Calculated properties

1. Ga0.9375In0.0625Sb/AlSb heterojunction, coherently strained to (001)-oriented InAs: HSE06 + SOC conduction band offset of AlSb with respect to Ga0.9375In0.0625Sb 0.436 eV, valence band offset of Ga0.9375In0.0625Sb with respect to AlSb 0.467 eV, calculated Eg(In0.0625Ga0.9375Sb) 0.516 eV, calculated Eg(AlSb) 1.419 eV
2. In0.0625Ga0.9375As0.8125Sb0.1875/AlSb0.1875As0.8125 heterojunction, coherently strained to (110)-oriented AlSb0.1875As0.8125: HSE06 + SOC conduction band offset of AlSb0.1875As0.8125 with respect to In0.0625Ga0.9375As0.8125Sb0.1875 0.314 eV, valence band offset of In0.0625Ga0.9375As0.8125Sb0.1875 with respect to AlSb0.1875As0.8125 0.507 eV, calculated Eg(In0.0625Ga0.9375As0.8125Sb0.1875) 0.830 eV, calculated Eg(AlAs0.8125Sb0.1875) 1.651 eV
3. BiLu0.5Sc0.5O3/PbTiO3 heterojunction, coherently strained to (001)-oriented PrScO3: a dielectric-dependent hybrid + SOC (remark: this method failed a lab check: barrier for electrons) conduction band offset of PbTiO3 with respect to BiLu0.5Sc0.5O3 -0.963 eV
4. In0.1875Al0.625Ga0.1875P/Al0.125Ga0.875As0.25P0.75 heterojunction, coherently strained to (001)-oriented GaP: HSE06 + SOC conduction band offset of Al0.125Ga0.875As0.25P0.75 with respect to In0.1875Al0.625Ga0.1875P 0.348 eV, valence band offset of In0.1875Al0.625Ga0.1875P with respect to Al0.125Ga0.875As0.25P0.75 -0.414 eV, calculated Eg(In0.1875Al0.625Ga0.1875P) 2.070 eV, calculated Eg(Al0.125Ga0.875As0.25P0.75) 2.004 eV
5. Ba0.5Pb0.5HfO3/LaScO3 on LaScO3(001): a dielectric-dependent hybrid + SOC (remark: this method failed a lab check: barrier for electrons) conduction band offset of LaScO3 with respect to Ba0.5Pb0.5HfO3 1.678 eV
6. Al0.8125Ga0.1875As0.9375P0.0625/Ga0.25In0.75As heterojunction, coherently strained to (110)-oriented In0.3125Al0.6875As: HSE06 + SOC conduction band offset of Ga0.25In0.75As with respect to Al0.8125Ga0.1875As0.9375P0.0625 -0.808 eV, valence band offset of Al0.8125Ga0.1875As0.9375P0.0625 with respect to Ga0.25In0.75As -0.561 eV, calculated Eg(Al0.8125Ga0.1875As0.9375P0.0625) 1.864 eV, calculated Eg(In0.75Ga0.25As) 0.495 eV
7. β-Ga1.75In0.25O3/β-Ga1.75Al0.25O3 heterojunction, coherently strained to (−201)-oriented β-Ga2O3: a dielectric-dependent hybrid + SOC conduction band offset of β-Ga1.75Al0.25O3 with respect to β-Ga1.75In0.25O3 0.208 eV, calculated Eg(β-Ga1.75In0.25O3) 4.871 eV, calculated Eg(β-Ga1.75Al0.25O3) 5.247 eV
8. Ga0.625Al0.375As/Al0.8125In0.1875As heterojunction, coherently strained to (110)-oriented AlAs0.4375P0.5625: HSE06 + SOC conduction band offset of Al0.8125In0.1875As with respect to Ga0.625Al0.375As -0.331 eV, valence band offset of Ga0.625Al0.375As with respect to Al0.8125In0.1875As 0.126 eV, calculated Eg(Al0.375Ga0.625As) 1.667 eV, calculated Eg(In0.1875Al0.8125As) 1.462 eV